We ran r2SCAN+rVV10 on BaAu2SnSe4 (space group I222) and found that its rms displacement at 298 K (Sn, a) is 0.109 Å, its rms displacement at 298 K (Sn, b) is 0.128 Å, its rms displacement at 298 K (Sn, c) is 0.135 Å, its rms displacement at 298 K (Se, a) is 0.134 Å, its rms displacement at 298 K (Se, b) is 0.131 Å and its rms displacement at 298 K (Se, c) is 0.145 Å.
We ran r2SCAN+rVV10 on BaAu2SnSe3S (space group P1) and found that its rms displacement at 298 K (Ba, a) is 0.167 Å, its rms displacement at 298 K (Ba, b) is 0.142 Å, its rms displacement at 298 K (Ba, c) is 0.145 Å, its rms displacement at 298 K (Au, a) is 0.143 Å, its rms displacement at 298 K (Au, b) is 0.145 Å and its rms displacement at 298 K (Au, c) is 0.145 Å.